DFT results

the reaction cyclo[CH(CH2CH3)CH2CH2CH2CH2]* → cyclo[C(CH2CH3)CH2CH2CH2CH2]* + H* on Ir(211) by RPBE//rev-vdW-DF2 (remark: the reactant is unbound in this method, so this means little) => transition-state energy relative to the adsorbed reactant 0.75 eV
CCHCCHCHCHCO* → CCHCHCHCCHC* + O* on Rh(111) by rev-vdW-DF2 (remark: this method missed its lab check) => transition-state energy relative to the adsorbed reactant 1.56 eV
SiClCH3* → SiCH3* + Cl* on Mo(110) by RPBE//rev-vdW-DF2 (remark: the saddle is mainly another motion than the bond's breaking) => transition-state energy relative to the adsorbed reactant 0.16 eV
surface reaction CH3CHCH2_ads → CH3CHCH_ads + H_ads on tetragonal MoSi2(110) terminated by both Mo and Si atoms by optB88-vdW//rev-vdW-DF2 (remark: the same calculation in rev-vdW-DF2 missed its lab check) => transition-state energy relative to the adsorbed reactant 0.61 eV, apparent activation energy relative to the gas-phase reactant -0.54 eV